clean molybdenum (110) surface, ordered monolayer of the thiol C8H18S (R-SH → RS* + ½ H2, R = octyl), packing density 4.77 molecules/nm², 1 per supercell by r²SCAN+rVV10 on rev-vdW-DF2 geometries (remark: this kind of calculation missed its lab check; such changes were mostly too negative) => WF shift vs. uncoated substrate -2.14 eV
bare α-Al2O3(0001), ordered monolayer of the thiol C10H5F17S (R-SH → RS* + H*, R = 1H,1H,2H,2H-perfluorodecyl, H* on a surface anion), 2.04 molecules per nm², 2 per cell by rev-vdW-DF2 (remark: this kind of calculation missed its lab check; such changes were mostly too negative; a surface atom has sunk, which raises the work function, and another form may be as low) => coating-induced vacuum level shift without band bending 0.57 eV
clean tungsten (110) surface, ordered monolayer of the thiol C11H24S (R-SH → RS* + ½ H2, R = undecyl), packing density 3.54 molecules/nm², 1 per supercell by r²SCAN+rVV10 on rev-vdW-DF2 geometries (remark: this kind of calculation missed its lab check; such changes were mostly too negative) => WF shift vs. uncoated substrate -1.85 eV
bare Cu(100), ordered monolayer of the phosphonic acid C18H39O3P (R-PO(OH)2 → RPO3* + H2, R = octadecyl), 3.94 molecules per nm², 1 per cell by rev-vdW-DF2 (remark: this kind of calculation missed its lab check; such changes were mostly too negative) => WF shift vs. uncoated substrate -0.07 eV
clean cobalt (0001) surface, ordered monolayer of the phosphonic acid C11H25O3P (R-PO(OH)2 → RPO3H* + ½ H2, R = undecyl), packing density 3.17 molecules/nm², 1 per supercell by r²SCAN+rVV10 on rev-vdW-DF2 geometries (remark: this kind of calculation missed its lab check; such changes were mostly too negative) => WF shift vs. uncoated substrate -1.10 eV
bare anatase TiO2(101), ordered monolayer of the thiol C2H6S (R-SH → RS* + H*, R = ethyl, H* on a surface anion), 5.17 molecules per nm², 2 per cell by r²SCAN+rVV10 on rev-vdW-DF2 geometries (remark: this kind of calculation missed its lab check; such changes were mostly too negative; protons moved, so the layer isn't quite the equation's product) => coating-induced vacuum level shift without band bending -1.35 eV
bare m-HfO2(-111) surface, ordered monolayer of the phosphonic acid C12H11O3P (R-PO(OH)2 → RPO3H* + H*, R = biphenyl-4-yl, H* on a surface anion), packing density 2.29 molecules/nm², 1 per supercell by BEEF-vdW on rev-vdW-DF2 geometries (remark: this kind of calculation missed its lab check; such changes were mostly too negative) => coating-induced vacuum level shift without band bending -0.93 eV
adsorbate-free TiN(100), ordered monolayer of the thiol C10H5F17S (R-SH → RS* + ½ H2, R = 1H,1H,2H,2H-perfluorodecyl), packing density 2.8 molecules/nm², 1 per supercell by r²SCAN+rVV10 on rev-vdW-DF2 geometries (remark: this kind of calculation missed its lab check; such changes were mostly too negative) => WF shift vs. uncoated substrate 1.68 eV
clean ruthenium (0001) surface, ordered monolayer of the thiol C7H8S (R-SH → RS* + ½ H2, R = benzyl), packing density 3.97 molecules/nm², 2 per supercell by rev-vdW-DF2 (remark: this kind of calculation missed its lab check; such changes were mostly too negative) => WF shift vs. uncoated substrate -1.93 eV
adsorbate-free Cu2O(111), ordered monolayer of the thiol C12H26S (R-SH → RS* + H*, R = dodecyl, H* on a surface anion), packing density 3.23 molecules/nm², 1 per supercell by BEEF-vdW on rev-vdW-DF2 geometries (remark: this kind of calculation missed its lab check; such changes were mostly too negative; a non-stoichiometric surface may be more stable; includes a rearrangement of the surface) => coating-induced vacuum level shift without band bending -1.26 eV
bare m-WO3(001) surface, ordered monolayer of the carboxylic acid C9H18O2 (R-COOH → RCOO* + H*, R = octyl, H* on a surface anion), packing density 3.69 molecules/nm², 2 per supercell by r²SCAN+rVV10 on rev-vdW-DF2 geometries (remark: this kind of calculation missed its lab check; such changes were mostly too negative; protons moved, so the layer isn't quite the equation's product) => coating-induced vacuum level shift without band bending -1.93 eV
α-quartz SiO2(0001) with a surface concentration of geminal silanols of 9.7 × 10¹⁴ cm⁻², ordered monolayer of the silanetriol C2H8O3Si (O-H* + R-Si(OH)3 → O-Si(OH)2R* + H2O, R = ethyl), packing density 4.87 molecules/nm², 1 per supercell by rev-vdW-DF2 (remark: this kind of calculation missed its lab check; such changes were mostly too negative; the silanes aren't cross-linked) => coating-induced vacuum level shift without band bending -0.98 eV